{"formula": "glassy Si0.89Zr0.11ON0.67", "xc": "r2SCAN+rVV10", "remark": "a learned potential made the glass", "material density [g/cm^3]": 2.981, "E-modulus [GPa]": 138, "average number of nearest neighbors per cation": 4.17, "bond length averaged over all bonds [angstrom]": 1.748, "energy of formation [eV per atom]": -2.17}
{"formula": "glassy Al2O3–TeO2 (10.5 mol% Al2O3, 89.5 mol% TeO2)", "xc": "r2SCAN+rVV10", "remark": "a learned potential made the glass", "material density [g/cm^3]": 5.199, "E-modulus [GPa]": 50.2, "average number of nearest neighbors per cation": 4.06, "bond length averaged over all bonds [angstrom]": 1.918, "energy of formation [eV per atom]": -1.43}
{"formula": "glassy (MgO)0.582(Al2O3)0.248(Ta2O5)0.17", "xc": "a learned potential", "mass density ρm [g/cm^3]": 4.747, "number density of atoms [atoms/nm³]": 82.93, "coordination number averaged over all cations": 5.013}
{"formula": "melt-quenched amorphous Zr33Cu29Mo7B31 (at.%)", "xc": "r²SCAN", "remark": "a learned potential made the glass", "material density [g/cm^3]": 7.030, "mean coordination": 11.2, "bond length averaged over all bonds [angstrom]": 2.670, "energy of formation [eV per atom]": -0.229}
{"formula": "melt-quenched amorphous Ca68Zr20Mo12 (at.%)", "xc": "r²SCAN", "remark": "a learned potential made the glass", "material density [g/cm^3]": 2.643, "mean coordination": 12.2, "bond length averaged over all bonds [angstrom]": 3.661, "energy of formation [eV per atom]": 0.209}
{"formula": "glassy (ZnO)0.485(GeO2)0.247(SnO2)0.237(In2O3)0.031", "xc": "r2SCAN+rVV10", "remark": "a learned potential made the glass", "material density [g/cm^3]": 5.703, "E-modulus [GPa]": 96.1, "average number of nearest neighbors per cation": 4.80, "bond length averaged over all bonds [angstrom]": 1.981, "energy of formation [eV per atom]": -1.69}
{"formula": "glassy (TiO2)0.743(Nb2O5)0.047(TeO2)0.209", "xc": "r2SCAN+rVV10", "remark": "a learned potential made the glass", "material density [g/cm^3]": 4.238, "E-modulus [GPa]": 87.0, "average number of nearest neighbors per cation": 5.15, "bond length averaged over all bonds [angstrom]": 1.934, "energy of formation [eV per atom]": -2.81}
{"formula": "glassy (TiO2)0.6(PbO)0.4", "xc": "r2SCAN+rVV10", "remark": "a learned potential made the glass", "material density [g/cm^3]": 5.954, "E-modulus [GPa]": 56.2, "average number of nearest neighbors per cation": 5.38, "bond length averaged over all bonds [angstrom]": 2.162, "energy of formation [eV per atom]": -2.69}
{"formula": "amorphous As24Ge22Ga11.5S42.5", "xc": "a learned potential", "mass density ρm [g/cm^3]": 3.741, "number density of atoms [atoms/nm³]": 40.51, "mean coordination number ⟨r⟩": 2.972}
{"formula": "glassy ZnO–SnO2 (53 mol% ZnO, 47 mol% SnO2)", "xc": "r2SCAN+rVV10", "remark": "a learned potential made the glass", "material density [g/cm^3]": 6.235, "E-modulus [GPa]": 118, "average number of nearest neighbors per cation": 5.16, "bond length averaged over all bonds [angstrom]": 2.040, "energy of formation [eV per atom]": -1.68}
{"formula": "amorphous As24Si13Ge11.5Te51.5", "xc": "a learned potential", "mass density ρm [g/cm^3]": 4.847, "number density of atoms [atoms/nm³]": 30.50, "mean coordination number ⟨r⟩": 2.778}
{"formula": "amorphous Ti90Bi10 oxide", "xc": "r2SCAN+rVV10", "remark": "a learned potential made the glass", "material density [g/cm^3]": 4.556, "E-modulus [GPa]": 110, "average number of nearest neighbors per cation": 5.72, "bond length averaged over all bonds [angstrom]": 1.988, "energy of formation [eV per atom]": -3.13}
{"formula": "melt-quenched amorphous W45Al28Nb27 (at.%)", "xc": "r²SCAN", "remark": "a learned potential made the glass", "material density [g/cm^3]": 11.50, "mean coordination": 12.4, "bond length averaged over all bonds [angstrom]": 2.877, "energy of formation [eV per atom]": 0.117}
{"formula": "glassy (TiO2)0.83(Al2O3)0.117(Nb2O5)0.053", "xc": "r2SCAN+rVV10", "remark": "a learned potential made the glass", "material density [g/cm^3]": 3.919, "E-modulus [GPa]": 132, "average number of nearest neighbors per cation": 5.51, "bond length averaged over all bonds [angstrom]": 1.925, "energy of formation [eV per atom]": -3.23}
{"formula": "melt-quenched amorphous Fe77Nb5B18 (at.%)", "xc": "r²SCAN", "remark": "a learned potential made the glass", "material density [g/cm^3]": 7.482, "mean coordination": 12.2, "bond length averaged over all bonds [angstrom]": 2.501, "energy of formation [eV per atom]": 0.0326}
{"formula": "amorphous Si80B12Al8 oxynitride with 78% N", "xc": "r2SCAN+rVV10", "remark": "a learned potential made the glass", "material density [g/cm^3]": 2.903, "E-modulus [GPa]": 213, "average number of nearest neighbors per cation": 3.89, "bond length averaged over all bonds [angstrom]": 1.709, "energy of formation [eV per atom]": -1.42}
{"formula": "melt-quenched amorphous Fe67Co14P19 (at.%)", "xc": "r²SCAN", "remark": "a learned potential made the glass", "material density [g/cm^3]": 7.305, "mean coordination": 12.2, "bond length averaged over all bonds [angstrom]": 2.554, "energy of formation [eV per atom]": -0.102}
{"formula": "glassy Ag7Sb25Se68 (at.%)", "xc": "r2SCAN+rVV10", "remark": "a learned potential made the glass", "material density [g/cm^3]": 5.293, "E-modulus [GPa]": 21.8, "bond length averaged over all bonds [angstrom]": 2.614, "energy of formation [eV per atom]": -0.0892}
{"formula": "amorphous Cu71Si19Nb10", "xc": "r²SCAN", "remark": "a learned potential made the glass", "material density [g/cm^3]": 7.868, "bond length averaged over all bonds [angstrom]": 2.594, "energy of formation [eV per atom]": -0.0382}
{"formula": "glassy (SiO2)0.795(B2O3)0.205", "xc": "r2SCAN+rVV10", "remark": "a learned potential made the glass", "material density [g/cm^3]": 2.078, "E-modulus [GPa]": 47.6, "average number of nearest neighbors per cation": 3.65, "bond length averaged over all bonds [angstrom]": 1.547, "energy of formation [eV per atom]": -2.83}
{"formula": "melt-quenched amorphous Fe58Ta9Co6B27 (at.%)", "xc": "r²SCAN", "remark": "a learned potential made the glass", "material density [g/cm^3]": 8.682, "mean coordination": 11.9, "bond length averaged over all bonds [angstrom]": 2.464, "energy of formation [eV per atom]": -0.0304}
{"formula": "glassy Ge5As12Te83 (at.%)", "xc": "r2SCAN+rVV10", "remark": "a learned potential made the glass", "material density [g/cm^3]": 5.603, "E-modulus [GPa]": 19.3, "mean coordination": 2.43, "bond length averaged over all bonds [angstrom]": 2.766, "energy of formation [eV per atom]": 0.114}
{"formula": "glassy TiO2–SiO2 (91 mol% TiO2, 9 mol% SiO2)", "xc": "r2SCAN+rVV10", "remark": "a learned potential made the glass", "material density [g/cm^3]": 3.774, "E-modulus [GPa]": 127, "average number of nearest neighbors per cation": 5.50, "bond length averaged over all bonds [angstrom]": 1.915, "energy of formation [eV per atom]": -3.25}
{"formula": "amorphous Ta39La30Nb16Zr15 oxide", "xc": "r2SCAN+rVV10", "remark": "a learned potential made the glass", "material density [g/cm^3]": 6.588, "E-modulus [GPa]": 84.8, "average number of nearest neighbors per cation": 6.36, "bond length averaged over all bonds [angstrom]": 2.189, "energy of formation [eV per atom]": -3.34}